First-principles data

Compound	Symmetry	Case	Theory	Remark	Result
V2CaO5	P21/m	Bi substituting for Ca, substituted fraction x = 1/4	PBEsol+DMFT	-	max. long-lived d moment (PM state) 1.212 μ_B; maximum equal-time d-shell moment 1.726 μ_B
NiCu4Si2S7	P1	Cd substituting for Cu (site 2 of 2), substituted fraction x = 1/8	PBEsol+DMFT	-	max. long-lived d moment (PM state) 0.804 μ_B; maximum equal-time d-shell moment 1.050 μ_B
CrAgRb2Cl6	Fm-3m	neutral Ag-on-Cr antisite defect, 40-atom host supercell	PBEsol+DMFT	-	max. long-lived d moment (PM state) 3.230 μ_B; maximum equal-time d-shell moment 3.404 μ_B
T′-La2CuO4	I4/mmm	-	PBEsol+DMFT	-	max. long-lived d moment (PM state) 0.150 μ_B; maximum equal-time d-shell moment 0.728 μ_B
Ti4Hf4C5	R3m	-	PBEsol+DMFT	-	max. long-lived d moment (PM state) 0.091 μ_B; maximum equal-time d-shell moment 1.538 μ_B
WNi2	-	(110) film, about 11 Å thick ({111} on the underlying cubic axes), with Pd for the outermost Ni	PBEsol+DMFT	-	max. long-lived d moment (PM state) 0.038 μ_B; maximum equal-time d-shell moment 1.047 μ_B; mass enhancement factor 1.106
Fe2RuBa3O9	P-3m1	neutral vacant Fe site, 30-atom host supercell	PBEsol+DMFT	-	max. long-lived d moment (PM state) 3.956 μ_B; maximum equal-time d-shell moment 4.091 μ_B
β-iron disilicide	-	Na substituting for Fe (site 2 of 2), substituted fraction x = 1/16	PBEsol+DMFT	-	max. long-lived d moment (PM state) 0.118 μ_B; maximum equal-time d-shell moment 1.574 μ_B
In3Pd12Co	P4/mmm	-	PBEsol+DMFT	-	max. long-lived d moment (PM state) 1.807 μ_B; maximum equal-time d-shell moment 1.940 μ_B
Rh4Fe	I4/mmm	Co substituting for Fe, substituted fraction x = 1/5	PBEsol+DMFT	not the ground state	max. long-lived d moment (PM state) 2.408 μ_B; maximum equal-time d-shell moment 2.736 μ_B
Co3CrMg2S8	R-3m	-	PBEsol+DMFT	not the ground state	max. long-lived d moment (PM state) 3.085 μ_B; maximum equal-time d-shell moment 3.305 μ_B
Nb2Ti2CN3(110) slab	P4/mmm	4.3 Å thin film	PBEsol+DMFT	-	max. long-lived d moment (PM state) 0.162 μ_B; maximum equal-time d-shell moment 1.612 μ_B; mass enhancement factor 1.151
GaMnVC	P-3m1	-	PBEsol+DMFT	-	max. long-lived d moment (PM state) 1.900 μ_B; maximum equal-time d-shell moment 2.572 μ_B
GaMn2ZrHf3Sb2	Amm2	-	PBEsol+DMFT	not the ground state	max. long-lived d moment (PM state) 3.487 μ_B; maximum equal-time d-shell moment 3.644 μ_B
PdPt3O2Cl4	C2/m	-	PBEsol+DMFT	-	max. long-lived d moment (PM state) 0.089 μ_B; maximum equal-time d-shell moment 0.842 μ_B
LaV6Sn6	P6/mmm	-	PBEsol+DMFT	-	max. long-lived d moment (PM state) 0.329 μ_B; maximum equal-time d-shell moment 1.980 μ_B
Ru2Co3Cu5	P-6m2	-	PBEsol+DMFT	-	max. long-lived d moment (PM state) 0.520 μ_B; maximum equal-time d-shell moment 1.559 μ_B
CoCrP(001) slab	Pnma	9.9 Å thin film	PBEsol+DMFT	-	max. long-lived d moment (PM state) 3.463 μ_B; maximum equal-time d-shell moment 3.713 μ_B
cubic perovskite BaMoO3	Pm-3m	As substituting for O, 1 in 24	PBEsol+DMFT	-	max. long-lived d moment (PM state) 0.974 μ_B; maximum equal-time d-shell moment 1.946 μ_B
CrTl2NaCl6(10-10) slab	P-3m1	17.9 Å thin film	PBEsol+DMFT	-	max. long-lived d moment (PM state) 3.053 μ_B; maximum equal-time d-shell moment 3.213 μ_B
pentavanadium octasulfide	C2/m	Sc substituting for vanadium (site 1 of 3), substituted fraction x = 1/10	PBEsol+DMFT	-	max. long-lived d moment (PM state) 2.031 μ_B; maximum equal-time d-shell moment 2.446 μ_B
CrBO4	I-4	-	PBEsol+DMFT	-	max. long-lived d moment (PM state) 0.963 μ_B; maximum equal-time d-shell moment 1.801 μ_B
Fe2Co3Ge	P-3m1	neutral Ge vacancy, 36-atom cell	PBEsol+DMFT	-	max. long-lived d moment (PM state) 2.574 μ_B; maximum equal-time d-shell moment 2.781 μ_B
A15 PdV3	Pm-3n	-	PBEsol+DMFT	-	max. long-lived d moment (PM state) 0.412 μ_B; maximum equal-time d-shell moment 1.968 μ_B; mass enhancement factor 1.433